Simulation summary

* 5-layer MoSe2 in the AbA CaC AbA BcB CaC stacking sequence, stacking written from the bottom layer up, anion sites capitalized: r2SCAN+rVV10 (remark: not checked against measurements) conduction band minimum at 0.56 of the way along Γ–K relative to the top vacuum level -4.232 eV, CBM weight on layer 1 from the bottom 14 %, CBM weight on layer 2 from the bottom 41 %, CBM weight on layer 3 from the bottom 31 %, CBM weight on layer 4 from the bottom 12 %, CBM weight on layer 5 from the bottom 2 %